Crystal; Space group; System; Method; Remark; Result
Ba3La4O9; R3; carriers: electrons; HSE06 with spin-orbit coupling where it matters, over all directions; -; m_e* 0.59 m0
Cu2SnTe2Se; Imm2; -; r²SCAN+rVV10; -; magnetic moment per atom 0.00 μB per atom
La3Mg2Ga9; Immm; -; GGA-PBEsol; -; "shear modulus 44 GPa; modulus of elasticity 109 GPa"
orthorhombic LiGaTeS; Pna2_1, no. 33; temperature: 300, mass of: Li, mass: 107.9; Boltzmann equation in r²SCAN, with Li's mass set to 107.9; -; "r2SCAN Boltzmann-transport lattice thermal conductivity κ_lat at 300 K, averaged over x, y and z, with the mass of one element artificially changed 2.25 W/m-K; largest principal value of the r2SCAN BTE lattice thermal conductivity tensor at 300 K with the mass of one element artificially altered 2.52 W/m-K; minimum over directions of the lattice thermal conductivity κ_l at 300 K from r2SCAN Boltzmann transport with mass substitution on one element 2.09 W/m-K; ratio of κ_ph along the most conductive direction to that along the least conductive at 300 K with one element assigned a different mass (Boltzmann transport, r²SCAN meta-GGA) 1.20; κ_lat (avg., isotopically pure, 300 K, r2SCAN-BTE, mass of one element modified) 2.30 W/m-K; mean fractional linewidth ⟨Γ/ω⟩ at T = 300 K from the phonon BTE (r2SCAN, one element assigned a different mass) 2.25 %"
monoclinic CaSnI4; P2/m, no. 10; -; r²SCAN with the gap of HSE06, with independent particles; -; "k_film(248 nm) 1.28; n_film(248 nm) 2.66"
monoclinic Ag2Al2TeS3; C2, no. 5; -; AMSET without the carriers' screening of phonons (r²SCAN's bands fitted to HSE06's, with spin-orbit coupling); -; "POP share of the total electron scattering rate at 900 K (pure crystal) 95 %; AMSET n-type PF_best/PF_worst at 900 K and the optimal doping for the best axis 1.1; AMSET-calculated best-axis power factor (PF) at 900 K, maximized over electron concentration 5.8 μW/(cm K²); n-type electrical conductivity from AMSET at a carrier density of 10¹⁹ cm⁻³ and T = 900 K 60 S/cm; AMSET-calculated mobility at 900 K for an electron concentration of 10¹⁹ cm⁻³ 38 cm² V⁻¹ s⁻¹"
Ni2FeSbO6; R3; (10-17) surface; r²SCAN; may be polar; surface energy σ 1.40 J m-2
trigonal Ti2SnO6; P-31m, no. 162; -; DD-r²SCANH with spin-orbit coupling; -; excess of the smallest direct bandgap over the fundamental bandgap at the DD-r2SCANH level 0.48 eV
monoclinic CuMnO2; C2/m, no. 12; -; r²SCAN+U with independent particles and r²SCAN+U's gap; -; "variation of the optical absorption onset with polarisation 0.16 eV; high-frequency dielectric constant ε_∞ in the independent-particle approximation 6.84; abs. coeff. (589 nm) 12.54 per μm; photovoltaic efficiency limit for an absorber thickness of 30 nm 10.2 %"
rhombohedral CdZnSeS; R3m, no. 160; -; r²SCAN+rVV10; -; volume per atom 23.6 Å^3/atom
orthorhombic Hf4MnN2; Cmcm, no. 63; -; r²SCAN; -; formation energy from the elements -1.14 eV/atom
orthorhombic Ca3Al2Ge2 (001); Immm, no. 71; -; r²SCAN; -; surface energy σ 0.54 J m-2
Föppl-structure Li2O2; -; gap: HSE06, wavelength: 589, thickness: 500; r²SCAN with independent particles and HSE06's gap; -; "variation of the optical absorption onset with polarisation 0.63 eV; abs. coeff. (589 nm) 0.00 per μm; photovoltaic efficiency limit for an absorber thickness of 500 nm 0.0 %; high-frequency dielectric constant ε_∞ in the independent-particle approximation 2.69; V_d 49.7"
TlTaO4; P2/c; (010) surface; r²SCAN; -; ionization potential 7.08 eV
hexagonal In2TeSe; P-6m2, no. 187; -; r²SCAN; -; volume per atom 34.0 Å^3/atom
tetragonal SrAu2Al2 (112); P4/nmm, no. 129; -; r²SCAN; -; workfunction 3.60 eV
orthorhombic Dy2(SeO4)3; Pbcn, no. 60; -; HSE; -; "ρ_calc 4.01 g cm⁻³; energy above the lowest-energy combination of other phases -64 meV per atom"
monoclinic Na3Cu2FeO6; C2/m, no. 12; temperature: 300; Boltzmann equation in the hybrid HSE06; without scattering by spins; "κ_l,avg (HSE06, T = 300 K) 4.41 W/m-K; lattice thermal conductivity along the least conductive direction at 300 K (BTE, HSE06) 2.77 W/m-K; κ_L anisotropy (max/min) at 300 K from the HSE06 phonon BTE 2.43"
PrCu2Sn2; I4/mmm; (104) surface; r²SCAN+rVV10; -; surface energy σ 1.03 J m-2
FeCo6; R-3; -; r²SCAN, with independent particles; -; "k_film(248 nm) 2.34; n_film(248 nm) 0.99"
tetragonal HfSiO4; I4_1/amd, no. 141; -; r²SCAN; -; r2SCAN-BTE phonon thermal conductivity at 600 K, maximised over all directions 10.36 W/m-K
monoclinic La4GeAsTe2; P2/m, no. 10; -; r²SCAN; -; formation energy from the elements -1.72 eV/atom
InGeSe3; P-31m; temperature: 600, bands: hse06, doping: 19; Boltzmann transport at a constant relaxation time (r²SCAN's bands fitted to HSE06's, with spin-orbit coupling); -; "S (n_e = 10¹⁹ cm⁻³, T = 600 K, constant τ) -156 uV/K; transport effective mass at an electron density of 10¹⁹ cm⁻³ and 600 K 0.16 m0; electron Fermi-surface complexity factor (carrier density 10¹⁹ cm⁻³, T = 600 K) 0.9; maximum n-type power factor at 600 K (τ = 10 fs) 4.3 μW/(cm K²); maximum n-type power factor along the best axis at 600 K (τ = 10 fs) 4.9 μW/(cm K²); n-type power factor anisotropy at 600 K (best-axis peak over worst-axis value at the same doping) 1.6"
tetragonal Cu2Al (110); I4/mmm, no. 139; -; r²SCAN; -; workfunction 4.77 eV